Calculated properties

HSE06+rVV10 on r2SCAN+rVV10 geometries run on one Sn atom on free-standing monolayer 1H-MoS2 with two S vacancies, one in each face and as close as they can be (remark: the same calculation in r2SCAN+rVV10 missed its lab check) finished: binding energy (at its deepest site, against the free atom, positive if bound) = 3.47 eV, energy relative to an adatom on the pristine sheet (at its deepest site) = -2.31 eV
PBEsol on rescaled r2SCAN geometries run on copper (Cu) [Fm-3m, No. 225], Al_Cu–S_Cu defect pair, 2.83 Å pair in a 108-site cell, parent sites 2.53 Å apart, 4 host atoms common to both first shells (remark: the same calculation in r2SCAN missed its lab check on indium's pairs in Cu and Ag) finished: binding energy (positive if they attract) = -0.074 eV
RPBE on r2SCAN+rVV10 geometries run on single Ca atom on a pristine graphene monolayer without a substrate (remark: the same calculation in r2SCAN+rVV10 missed its lab check; may not be converged) finished: binding energy (at its deepest site, against the free atom, positive if bound) = 0.36 eV, energy relative to the free atom (at the transition state for passing through) = 10.03 eV
rev-vdW-DF2 on r2SCAN+rVV10 geometries run on one Bi atom on free-standing monolayer h-BN with a single B vacancy whose 3 rim atoms are replaced by O (remark: the same calculation in r2SCAN+rVV10 missed its lab check) finished: binding energy (at its deepest site, against the free atom, positive if bound) = 0.20 eV, energy relative to the free atom (at the transition state for passing through) = 5.34 eV, energy relative to an adatom on the pristine sheet (at its deepest site) = -0.02 eV, energy relative to an adatom on the pristine sheet (at the transition state for passing through) = 5.51 eV
rev-vdW-DF2 on r2SCAN+rVV10 geometries run on single Pd atom on freestanding pristine monolayer 1H-MoS2 (remark: the same calculation in r2SCAN+rVV10 missed its lab check) finished: binding energy (at its deepest site, against the free atom, positive if bound) = 2.34 eV
RPBE on rev-vdW-DF2 geometries run on one Ni atom on free-standing monolayer 1H-NbS2 with one S vacancy in the upper face (remark: the same calculation in r2SCAN+rVV10 missed its lab check) finished: binding energy (at its deepest site, against the free atom, positive if bound) = 3.81 eV, energy relative to the free atom (at the transition state for passing through) = -1.87 eV, energy relative to an adatom on the pristine sheet (at its deepest site) = -0.09 eV, energy relative to an adatom on the pristine sheet (at the transition state for passing through) = 1.85 eV
r2SCAN+rVV10 run on one K atom on free-standing graphene with a divacancy rebuilt as three pentagons and three heptagons (remark: this method missed its lab check) finished: binding energy (at its deepest site, against the free atom, positive if bound) = 2.66 eV, energy relative to the free atom (at the transition state for passing through) = 9.32 eV, energy relative to bulk K (at its deepest site) = -1.74 eV, energy relative to bulk K (at the transition state for passing through) = 10.25 eV, energy relative to an adatom on the pristine sheet (at its deepest site) = -1.21 eV, energy relative to an adatom on the pristine sheet (at the transition state for passing through) = 10.78 eV
PBEsol on rescaled r2SCAN geometries run on aluminum (Al) [Fm-3m, No. 225], pair of H atoms occupying interstitial sites, supercell: 108 sites, separation: 4.00 Å, shared host neighbors: none, Al neighbors of each H: 4 (remark: not checked against measurements; takes r2SCAN's k-mesh correction, which is too large for this functional) finished: binding energy (positive if they attract) = 0.000 eV